crystal; system; functional; remark; E_form (q = +1, most stable site) [eV]; minimum formation energy across sites in the -1 charge state, excluding non-hydride configurations at -1 [eV]
hydrogen interstitial in low-density a-InGaZnO4 with a density of 5.24 g cm⁻³; N = 168 atoms, sample 2, EF − E_CBM = 0, with respect to ½H2; r2SCAN meta-GGA; "a learned potential made the glass; not checked against measurements"; -0.96; 0.81